First-principles data

Within rVV10, PdP₂S₆ [C2] is found to have a conduction-band effective mass of 0.58 m_e.
Within LDA+SOC, SbTeCl [P3m1] is found to have a conduction-band effective mass of 0.15 m_e.
Al₄In₄AsP₅Sb₂ [P1] was studied in mTASK (remark: doubtful), where its conduction-band effective mass equals 0.32 m_e.
SrCdH4F8 [F222] was studied in DFT (LDA), where its conduction-band effective mass equals 0.61 m_e.
Within HSE06+D3, a free-standing 2D crystal of InLuI₆ [C2] (N = 2 layers) (remark: doubtful) is found to have a conduction-band effective mass of 0.77 m_e.
Ca₄SbTe₂Br [Cccm] was studied in DFT (r2SCAN), where its conduction-band effective mass equals 0.36 m_e.
SrSbO₂Cl [P2₁/m] was studied in r2SCAN+rVV10 (remark: doubtful), where its conduction-band effective mass equals 0.91 m_e.
Within DFT (LDA), a sheet of ScInS3 [P21/m] (2 layers) is found to have a conduction-band effective mass of 0.65 m_e.
Within DFT-PBEsol, LiRbTeCl₆ [P312] is found to have a conduction-band effective mass of 1.69 m_e.
Within r2SCAN+rVV10, TlHgCsCl₆ [P312] is found to have a conduction-band effective mass of 0.98 m_e.
Within MS1, Pb8S2TeSe5 [I4/mmm] is found to have a conduction-band effective mass of 0.14 m_e.
Within HSE06+D3(BJ), Pt₃Hf₂S₇Se₃ [Cm] (remark: doubtful) is found to have a conduction-band effective mass of 0.83 m_e.
ordered W₀.₂Mo₀.₈Se₂ [Cm] was studied in r2SCAN+D3(BJ) (remark: doubtful), where its conduction-band effective mass equals 0.62 m_e.
CuLuO₃ [Pnma] was studied in r2SCAN+D3(BJ)-ATM, where its conduction-band effective mass equals 1.21 m_e.
A free-standing 2D crystal of Sn₂CaS₅ [Pmmn] (N = 2 layers) was studied in N12, where its conduction-band effective mass equals 0.32 m_e.
SnPb₄SeTe₄ [R3̄m] was studied in optB88-vdW (remark: doubtful), where its conduction-band effective mass equals 0.13 m_e.
Within EV93, Al₅InAs₆ [C2] (remark: doubtful) is found to have a conduction-band effective mass of 0.36 m_e.
Sc2O2ClBr [Pmm2] was studied in r2SCAN+D3(BJ) (remark: doubtful), where its conduction-band effective mass equals 1.71 m_e.
Within WC, ordered Mg₀.₅Zn₀.₅Se [Cmmm] is found to have a conduction-band effective mass of 0.15 m_e.
Within DFT (LDA), a free-standing 2D crystal of BiTeCl [P6₃mc] (1-layer slab) is found to have a conduction-band effective mass of 0.14 m_e.
ZnCd₃Te₂Se₂ [C2] was studied in rMS-RPBEl, where its conduction-band effective mass equals 0.08 m_e.
ScBiSb2S6 [Cm] was studied in HSE06+D3(BJ), where its conduction-band effective mass equals 0.52 m_e.
Co₄AuNa₃O₈ [Imm2] was studied in DFT (r2SCAN), where its conduction-band effective mass equals 0.98 m_e.
Within DFT (r2SCAN), HgP₂ [P4₃2₁2] is found to have a conduction-band effective mass of 0.20 m_e.
Within r2SCAN-L, CaSrNF [R3m] is found to have a conduction-band effective mass of 0.42 m_e.
Within DFT (r2SCAN), CaSr₅Se₆ [P6̄2m] is found to have a conduction-band effective mass of 0.54 m_e.
Sr₄As₂ClBr [P2/m] was studied in DFT-PBEsol (remark: doubtful), where its conduction-band effective mass equals 0.39 m_e.
ordered MgTe₀.₂₅S₀.₇₅ [Cm] was studied in DFT (r2SCAN), where its conduction-band effective mass equals 0.28 m_e.
Within GLLB-SC, Cd2Si2Sb3As [C2] is found to have a conduction-band effective mass of 0.05 m_e.
Within DFT (LDA), TlBa₂PCl₂ [P6̄m2] is found to have a conduction-band effective mass of 0.32 m_e.
Within DFT (r2SCAN), SrBa₃SeTe₃ [Amm2] (remark: doubtful) is found to have a conduction-band effective mass of 0.39 m_e.
A free-standing 2D crystal of ordered In₂S₁.₅Se₁.₅ [Pm] (1-layer slab) was studied in rVV10 (remark: doubtful: the gap is so narrow that the bands may be inverted), where its conduction-band effective mass equals 0.19 m_e.